DFT results

Calculations on ScHfCu(110) in I4mm (4.4 Å film) with r2SCAN+SOC yield a work function Φ of 3.48 eV. Calculations on Ni on the Pd site (Ni_Pd) in LaPd₂F₈ in C2/m (1 in 6) with HSE06 hybrid DFT (remark: doubtful: the cells may be in different spin or electronic states, so their differences needn't come from the stated change) yield an electronic DOS in a window of about ±0.4 eV centered on the Fermi energy of 0.014 states/eV per atom.